Computed values

| Formula | Case | Theory | Remark | ⁶⁷Zn C_Q [MHz] | Asymmetry parameter η of the electric field gradient tensor |
|---|---|---|---|---|---|
| non-crystalline InGaZnO4 | Zn atom (neighbours O at 1.92, 2.00 and 2.08 Å; H at 1.69 Å; nearest metal Ga at 2.99 Å; 1.69 Å from the defect) at an O vacancy holding two H (charge 0; as two H on metals; the missing O was bonded to 1 Ga and 2 Zn; nearest metals Zn at 1.5 Å, Zn at 2.7 Å, Zn at 2.8 Å, Zn at 3.5 Å and Ga at 3.5 Å) | r2SCAN | such values missed their lab check; a learned potential made the glass; the structure isn't a minimum in HSE06; includes a lasting rearrangement of the glass | 19.9 | 0.57 |